DFT results

compound & case & functional & remark & isotropic C-13 hyperfine parameter of the atom with the largest spin population, charge -1 [MHz] \\
\hline
V_Si near the nitrided SiO2/4H-SiC interface on the polar faces & 1.3 Å into the 4H-SiC from interface 2, the C face, (000-1), of 4H-SiC against nitrided SiO2, at a site bonded to 2 C + 2 N & HSE & one site in one model; this method missed its lab check & 137.9 \\